Computed values

r2SCAN+SOC gives neutral antisite Al on the Au sublattice in intermetallic Au2AgAl (space group #123) (32-atom cell) a density of states within about 0.4 eV of the Fermi level of 0.269 states/eV per atom.

rMS-RPBEl gives intermetallic Sr2MgPt4Ga3 (space group #115) a density of states within about 0.4 eV of the Fermi level of 0.442 states/eV per atom.

PBEsol predicts that Zn replacing Pd in intermetallic SrPd4In6 (space group #121) (1 in 12) has a density of states within about 0.4 eV of the Fermi level of 0.404 states/eV per atom.

r²SCAN gives Ba replacing La (next to 1 Bi, 3 Sb and 2 Te) in La6BiSb3Te2 (space group #2) (1 in 18) a density of states within about 0.4 eV of the Fermi level of 0.358 states/eV per atom.

MS-B86bl predicts that Ag substituting for Ir in MgNbIrNi (space group F-43m) (1 in 8) has a density of states within about 0.4 eV of the Fermi level of 0.789 states/eV per atom.

PBEsol predicts that intermetallic Ir3Rh (space group #12) has a density of states within about 0.4 eV of the Fermi level of 1.021 states/eV per atom.

r²SCAN gives neutral antisite Ge on the B sublattice in Nb2BGe (space group #194) (32-atom cell) (remark: doubtful) a density of states within about 0.4 eV of the Fermi level of 0.441 states/eV per atom.

LDA predicts that barium palladium boride (BaPd4B) (space group #62) has a density of states within about 0.4 eV of the Fermi level of 0.302 states/eV per atom.

LDA gives niobium telluride (NbTe2) (space group #194) a density of states within about 0.4 eV of the Fermi level of 0.657 states/eV per atom.

HSE06 gives intermetallic Mg7CdRh4 (space group #12) (close pair) a density of states within about 0.4 eV of the Fermi level of 0.275 states/eV per atom.

PBEsol gives a neutral Ga vacancy in RuGa (space group P4/mmm) (under -1.5% of biaxial strain in the (001) plane, 32-atom cell) a density of states within about 0.4 eV of the Fermi level of 0.948 states/eV per atom.

LDA predicts that ZrTe3 (space group P21/m) has a density of states within about 0.4 eV of the Fermi level of 0.327 states/eV per atom.

r²SCAN predicts that Ni replacing Ru (next to 7 Al, 6 Ru and 1 Ta) in intermetallic TaRu6Al5 (space group #12) (1 in 18) has a density of states within about 0.4 eV of the Fermi level of 0.551 states/eV per atom.

PBEsol predicts that In substituting for Ga in Sr6RhGa2 (space group P31m) (1 in 6) has a density of states within about 0.4 eV of the Fermi level of 0.758 states/eV per atom.

LDA gives tantalum aluminum silicide (Ta4AlSi) (space group #124) a density of states within about 0.4 eV of the Fermi level of 0.611 states/eV per atom.

LDA (VWN) gives Ca2ZnNSb (space group P4/mmm) a density of states within about 0.4 eV of the Fermi level of 0.123 states/eV per atom.

rVV10 predicts that TaMo3Se6Te2 (space group #8) has a density of states within about 0.4 eV of the Fermi level of 0.411 states/eV per atom.

PBEsol gives Ga3NAsSb (space group #8) a density of states within about 0.4 eV of the Fermi level of 0.133 states/eV per atom.

r2SCAN+rVV10 gives lanthanum cobalt antimonide (La3Co3Sb) (space group #176) (remark: doubtful: the cells may differ in a second way, such as a distortion that only some of them made, so their differences needn't come from the stated change) a density of states within about 0.4 eV of the Fermi level of 0.948 states/eV per atom, a spin polarisation near the Fermi level of -44.19 % and a largest spin moment on one atom of 1.576 μB.

SCAN+rVV10 gives Se replacing S (next to 1 Ca and 3 Mo) in calcium molybdenum sulfide (CaMo6S8) (space group #148) (1 in 16) a density of states within about 0.4 eV of the Fermi level of 0.500 states/eV per atom.

HSE06 gives a neutral vacant Au site (site 3 of 3) in intermetallic AuSn3 (space group #5) (32-atom cell) a density of states within about 0.4 eV of the Fermi level of 0.386 states/eV per atom.

PBEsol gives neutral antisite Ge on the Nb sublattice in C40 NbGe2 (27-atom cell) a density of states within about 0.4 eV of the Fermi level of 0.364 states/eV per atom.

optB86b-vdW predicts that shandite-type Ni3In2Se2 has a density of states within about 0.4 eV of the Fermi level of 0.518 states/eV per atom.

HSE06 predicts that intermetallic VPt8 (space group #139) has a density of states within about 0.4 eV of the Fermi level of 0.752 states/eV per atom.